First-principles data

V5Sb4 in I4/m by PBEsol+DMFT => largest persistent d-electron local moment in the paramagnet 0.425 Bohr magnetons, maximum instantaneous local moment of a d shell 2.002 Bohr magnetons
BaYIn2 in P4/mmm, No. 123, barium-site strontium (SrBa), substituted fraction x = 1/8 by DFT-PBEsol => N(E) within ~0.4 eV of E_F 0.662 states/eV per atom
ScZnIn in P31m, No. 157, zinc-site magnesium (MgZn) (next to 3 In and 6 Sc), substituted fraction x = 1/9 by optPBE-vdW => N(E) within ~0.4 eV of E_F 0.664 states/eV per atom
Pd4NiAlP in P4/mmm, No. 123, palladium-site zinc (ZnPd), substituted fraction x = 1/16 by DFT-HSE06 => N(E) within ~0.4 eV of E_F 0.228 states/eV per atom
Co3Cu5 in R-3m, No. 166 by DFT-PBEsol => isotropic aggregate V_S 2.865 km s⁻¹, Θ_D (elastic) 429.7 K
Pt3AgCu8(001) in C2/m, No. 12, 19.2-Å-thick slab by r2SCAN+rVV10 => N(E) within ~0.2 eV of E_F 0.332 states/eV per atom
1T-SnSe2 in P-3m1, No. 164, tin-site lead (PbSn), substituted fraction x = 1/9 by DFT-PBEsol => calculated energy separation between the highest filled and lowest empty states 0.066 eV
Zr6VSb2 in P31m by DFT-HSE06 => N(E) within ~0.4 eV of E_F 0.633 states/eV per atom